Calculated properties

BaSrCdAs2 (space group Cmc21), -3% biaxial strain in the (001) plane, other dimensions held by HSE06 hybrid DFT → theoretical Eg^dir 1.295 eV, ΔE vs. the undeformed cell 20.87 meV/atom, mean in-plane stress σ∥ (positive = tensile) -3.896 GPa
Si3C (space group No. 164), +3% uniaxial strain along [11-20] by GFN1-xTB (tight binding) → atomic volume 16.5 Å³ per atom